Simulation summary

Formula & Space group & Case & Method & Remark & γ$_{surf}$ [J/m2] \\
\hline
Ti$_4$CSb$_2$ & I4/mmm & (001) facet, 14.0 Å thick film & r²SCAN+SOC & - & 0.71 \\
La2Fe2P2N & C2/m & (110) surface, 10.4 Å film & rMS-RPBEl & doubtful: it includes the strain energy of another functional's geometry & 1.25 \\
iron cobalt silicide (FeCoSi) & Pnma & (010) facet, 3.7 Å thick film & DFT-LDA & doubtful: it includes the strain energy of another functional's geometry & 2.73 \\
magnesium scandium nitride (Mg$_2$Sc$_6$N) & Fm$\bar{3}$m & (111) facet, 15.7 Å thick film & r²SCAN & - & 1.28 \\
Pd-Ag compound Pd$_2$Ag$_7$ & P$\bar{3}$1m & (10$\bar{1}$0) facet, 17.0 Å thick film & PET-OMat-S (machine-learned potential) & - & 1.03 \\
Rh$_2$O$_3$(II) & - & (100) facet, 3.6 Å thick film & r²SCAN+SOC & doubtful: it includes the strain energy of another functional's geometry & 1.51 \\
Sr & Im-3m & (111) surface, 8.1 Å film & GGA-PBEsol & - & 0.49 \\
Mg-La-Al compound MgLa$_2$Al & Fm$\bar{3}$m & (110) facet, 5.4 Å thick film & GGA-PBEsol & - & 0.94 \\
lithium gold carbide (LiAuC$_2$) & P$\bar{6}$m2 & (11$\bar{2}$0) facet, 16.9 Å thick film & GGA-PBEsol & - & 0.30 \\
ordered Ba$_{0.5}$Sr$_{0.5}$Ge & Pmc2$_1$ & (010) facet, 6.3 Å thick film & HSE & doubtful: it includes the strain energy of another functional's geometry & 0.58 \\
Zr4ZnIn & C2/m & (110) surface, 3.6 Å film & r²SCAN & - & 1.70 \\
Ti-Au-Ga compound Ti$_6$AuGa$_5$ & Immm & (001) facet, 17.7 Å thick film & r²SCAN & - & 1.64 \\
Ti-Ta-Mo compound Ti$_2$TaMo$_2$ & R$\bar{3}$m & (0001) facet, 9.2 Å thick film & GGA-PBEsol & - & 2.50 \\
V$_2$CGe & R3m & (11$\bar{2}$0) facet, 8.8 Å thick film & r²SCAN & doubtful: the cells may be in different spin or electronic states, so their differences needn't come from the stated change & 2.51 \\
Mg-Pd compound Mg$_3$Pd & P6$_3$/mmc & (11$\bar{2}$0) facet, 9.2 Å thick film & r²SCAN+SOC & doubtful: it includes the strain energy of another functional's geometry & 0.94 \\
Pd-Ag-Sn compound Pd$_2$AgSn & Fm$\bar{3}$m & (110) facet, 6.8 Å thick film & rev-vdW-DF2 & doubtful: it includes the strain energy of another functional's geometry & 1.10 \\
FeBi2F8 & C2/m & (010) surface, 7.3 Å film & r²SCAN+rVV10 & doubtful: it includes the strain energy of another functional's geometry & 0.54 \\
Ag9Cu & P4/mmm & (101) surface, 11.3 Å film & HSE03 & doubtful: it includes the strain energy of another functional's geometry & 0.92 \\
GdNi4As2 & P42/mnm & (100) surface, 10.8 Å film & GGA-PBEsol & - & 1.81 \\
Pd-Au-Ag compound PdAu$_4$Ag$_4$ & I4/mmm & (100) facet, 8.6 Å thick film & MS0 & doubtful: it includes the strain energy of another functional's geometry & 1.23 \\
Ag-Zn-Al compound Ag$_3$Zn$_3$Al$_2$ & C2/m & (010) facet, 11.4 Å thick film & HSE & doubtful: it includes the strain energy of another functional's geometry & 0.71 \\
ordered CaCu$_2$Si$_{0.5}$Ge$_{0.5}$ & P$\bar{3}$m1 & (10$\bar{1}$0) facet, 7.1 Å thick film & PBEsol+D3 & doubtful: it includes the strain energy of another functional's geometry & 1.64 \\
yttrium bismuth telluride (Y$_6$Bi$_5$Te) & C2/m & (010) facet, 6.6 Å thick film & GGA-PBEsol & - & 1.13 \\
Ag$_2$AsSe$_3$ & Imm2 & (010) facet, 12.0 Å thick film & SG4 & doubtful: it includes the strain energy of another functional's geometry & 0.17 \\
V-Co-Pt-Pd compound VCoPtPd & I$\bar{4}$m2 & (100) facet, 9.3 Å thick film & GGA-PBEsol & doubtful & 2.65 \\
Ir3RhAl4 & I4/mmm & (100) surface, 8.4 Å film & HSE & doubtful: it includes the strain energy of another functional's geometry & 2.19 \\
scandium selenide (Sc$_3$Se) & Cmcm & (001) facet, 12.7 Å thick film & DFT-LDA & doubtful: it includes the strain energy of another functional's geometry & 1.64 \\
Hf-Pd-Al compound HfPd$_3$Al$_2$ & P$\bar{3}$m1 & (10$\bar{1}$0) facet, 3.8 Å thick film & HSE & doubtful: it includes the strain energy of another functional's geometry & 1.77 \\
La2ZnCrO6 & R-3 & (11-20) surface, 11.1 Å film & r²SCAN+rVV10 & doubtful: it includes the strain energy of another functional's geometry & 1.22 \\
Cr-Al compound Cr$_2$Al$_3$ & P4$_1$32 & (110) facet, 9.1 Å thick film & GGA-PBEsol & - & 2.36 \\
W-Ag compound W$_7$Ag & Cmmm & (010) facet, 6.6 Å thick film & GGA-PBEsol & - & 3.20 \\
AgCu6 & R-3 & (11-20) surface, 6.8 Å film & GGA-PBEsol & - & 1.73 \\